## unsupported (001) nanosheet comprising 6 cationic layers of orthorhombic Pca21-HfO<sub>2</sub>, polar axis c, with 2 × (O added as a peroxide) on each face per 26 Å² cell, faces named by its polarization as cut
one-shot HSE06 on r2SCAN+rVV10 orbitals and geometries results
remark: not checked against measurements; the film left that phase as it relaxed, and what it became depends on the search; rough, as the bare film leaves this phase
energy to add oxygen from O<sub>2</sub> to the adsorbate-free film as peroxide, per added atom (negative if downhill): 0.499 eV

## a free-standing (011) film of 8 cation layers cut from polar orthorhombic (Pca21) ZrO2, polar axis c, with 2 H2O taken up on each face and 1 × (H⁺ taken off on the positive face and H⁺ added on the negative face) per 38 Å² cell
one-shot HSE06 on r2SCAN+rVV10 orbitals and geometries results
remark: not checked against measurements; rough, as the bare film leaves this phase
cumulative H<sub>2</sub>O adsorption energy per cell on the initially bare film (negative if energetically favoured): -4.317 eV